Simulation summary

Ag2SiS3 (#12) by hybrid DFT (HSE06) => computed minimum direct band gap 2.84 eV, computed fundamental gap including spin–orbit effects 2.46 eV